DFT results

When Ta<sub>12</sub>MoO<sub>33</sub> (#5) is calculated with a switching path (energies and Berry phases in r2SCAN), the intrinsic coercive electric field E<sub>c</sub> is 139.1 MV/cm.
We ran a symmetry test for polarity (on r2SCAN's structure) on Mg<sub>5</sub>Mo<sub>6</sub>O<sub>15</sub> (#119) and found that its intrinsic coercive electric field E<sub>c</sub> is 0 MV/cm.